First-principles data

formula  space group  system  method  result
L12 Ag$_3$In  -  under biaxial strain of -1.5% in the (001) plane, other dimensions fixed  DFT (PBEsol)  minimum optical phonon frequency ω$_{min}$ at the Γ point (imaginary modes negative) 103.6 1/cm; ab-plane electron-phonon resistivity at room temperature 4.523 μΩ·cm; phonon-limited resistivity along the c axis at room temperature 4.456 μΩ·cm; λ$_e$-ph 0.270; electron mean free path (EMFP) at room temperature 20.74 nm
Hg$_2$SeTe  P$\bar{4}$m2  -  DFT (PBEsol)  minimum optical phonon frequency ω$_{min}$ at the Γ point (imaginary modes negative) 17.63 1/cm